formula & space group & theory & remark & density of states within about 0.2 eV of the Fermi energy [states/eV per atom] & mean Fermi speed [10⁵ m/s] \\
\hline
hexagonal BiCd$_2$ & No. 191 & DFT-PBE & doubtful & 0.535 & 8.569 \\